MnCN2 (P-6m2)
functional: r2SCAN
bulk modulus: 104 GPa